At the r2SCAN level, C at the asymmetric 52.2° grain boundary (3 -4 0)/(2 -11 10) (Σ75) in CsCl-type RuAl (lowest arrangement found, 4.5 solute atoms per nm²) (remark: not checked against measurements; the solute changed the boundary's structure; a lower structure may exist) shows an average segregation energy per solute atom relative to the most stable site in bulk RuAl (negative if bound) of -1.23 eV.